Computed values

hexagonal potassium zinc phosphide KZnP (P-6m2)
functional: BEEF-vdW
ΔEf: -0.48 eV/atom

TiZr5C6 (C2/m)
functional: DFT (r2SCAN)
ΔEf: -1.03 eV/atom

rhombohedral Mn6NO (R-3)
functional: r2SCAN+rVV10
remark: not the ground state; doubtful: it includes the strain energy of another functional's geometry
ΔEf: 0.05 eV/atom

tetragonal ordered Cs0.5Na0.5Br (P4/nmm)
functional: DFT (r2SCAN)
ΔEf: -1.98 eV/atom

tetragonal intermetallic CaPdAgSn2 (I-4m2)
functional: hybrid DFT (HSE06)
remark: doubtful: it includes the strain energy of another functional's geometry
ΔEf: -0.49 eV/atom

tetragonal CuLi2PS4 (I-42m)
functional: MACE-MPA-0 (machine-learned potential)
ΔEf: -0.69 eV/atom

rhombohedral Lu4Sb2BiAs (R3m), R3m order with 30% unlike pairs
functional: DFT (r2SCAN)
ΔEf: -1.25 eV/atom

hexagonal intermetallic LaLi3Al2 (P6/mmm)
functional: r2SCAN+rVV10
remark: doubtful: it includes the strain energy of another functional's geometry
ΔEf: -0.10 eV/atom